Simulation summary

Compound & Symmetry & Method & Formation energy [eV atom⁻¹] & lab value \\
\hline
Cu6CaGe2 & #123 & r²SCAN & -0.18 & - \\
VSnMnF6 & #163 & r2SCAN+U & -2.72 & - \\
FeTi3As2 & #115 & r²SCAN & -0.81 & - \\
InScTl2I6 & #146 & r2SCAN+rVV10 & -0.92 & - \\
AgAsSe2 & #99 & r²SCAN & -0.11 & AgAsSe2 (phase not stated): formation enthalpy -54.4 kJ/mol (298 K, EMF) \\
Ra3CaU2O9 & P-3m1 & r2SCAN+U & -3.42 & - \\
Cu2TiP2 & #194 & r²SCAN & -0.54 & - \\
Ti4FeRh & P4/mmm & r²SCAN & -0.37 & - \\